Q: What does DFT-PBEsol give for Sr2Ir (space group I4/mcm)?
A: The reflectance at 589 nm is 43.55 %, the refractive index at 589 nm is 2.559, the optical constant k at λ = 589 nm is 2.338, the refractive index at 193 nm is 1.302, the optical constant k at λ = 193 nm is 1.113 and the wavenumber of the lowest-lying optical phonon at the Brillouin zone centre (negative if imaginary) is -59.12 cm-1.